Calculated properties

hexagonal Cs1 Ge2 K1 Pd1 [No. 187] (+1% biaxial strain parallel to (101̄0)) was studied in DFT-r2SCAN (remark: without LO-TO splitting), where its highest Γ-point phonon frequency equals 382 cm-1.